Computed values

Calculations on Ag at the Σ9 (114)[1-10] symmetric tilt grain boundary in bcc Mo (substituting for Mo, 2.37 solute atoms per nm²) with PBEsol + Landauer transport (remark: the same calculation in r2SCAN missed its lab check on pure metals' clean boundaries; may not be converged) yield an excess specific resistance relative to the clean boundary of 0.046 fΩ m², an areal resistance of 0.885 fΩ m², a mean electron reflection probability of 52.9 % and a ballistic Landauer conductance per unit area of 0.5971 ×10¹⁵ S/m².
With r2SCAN + Landauer transport, we obtain for interstitial carbon at an asymmetric 64° grain boundary in hexagonal close-packed ruthenium, boundary planes (8 -9 1 12)/(3 2 -5 -18) (site at rank 32 of 106 in descending stability according to a machine-learned interatomic potential, solute atoms per area 0.8 nm⁻²) (remark: this method missed its lab check on pure metals' clean boundaries) an excess specific resistance relative to the clean boundary of 0.021 fΩ m², an areal resistance of 0.712 fΩ m², a mean probability of electron backscattering into the (8 -9 1 12) grain for incidence from that grain of 54.2 %, a mean probability of electron backscattering into the (3 2 -5 -18) grain for incidence from that grain of 56.1 % and a ballistic Landauer conductance per unit area of 0.7743 ×10¹⁵ S/m².